Simulation summary

Cs<sub>2</sub>Au<sub>4</sub>AsP (Amm2) was studied in HSE06, where its enthalpy of formation equals -0.45 eV per atom. Substitutional I on the Se site in Cu<sub>2</sub>HgGeS<sub>3</sub>Se (Cm) (1 out of 4) was studied in r2SCAN, where its lattice parameter a equals 7.955 angstrom, its unit-cell edge length b equals 7.954 angstrom, its c equals 6.650 angstrom, its ⟨d⟩ from the doped site to its 4 NNs equals 2.809 angstrom and its lattice volume change on a per-atom basis equals 2.847 %. Ca5NbO6 (C2/m) was studied in r2SCAN, where its enthalpy of formation equals -2.87 eV per atom. Within PBEsol, Pb<sub>4</sub>CdTe<sub>3</sub>S<sub>2</sub> (Imm2) is found to have an enthalpy of formation of -0.37 eV per atom. Within PBEsol, M-GdNbO<sub>4</sub> is found to have a minimum distance between any two atoms of 1.854 angstrom. Li4Ga4S4TeSe3 (P1) was studied in PET-OMat-S (machine-learned potential), where its volume equals 22.9 Å³/atom. Within r2SCAN, neutral Gd on the Mn site in GdMnGe<sub>2</sub>O<sub>7</sub> (Cmme) (44-site supercell) is found to have a cell spin magnetic moment of 47 μB and a highest spin magnetic moment among all atomic sites of 6.756 μB. A neutral B vacancy in BaRu2BP (I4mm) (25-atom cell, from the pure elements) was studied in HSE06 (remark: doubtful: it includes the strain energy of another functional's geometry), where its defect formation energy equals 3.33 eV.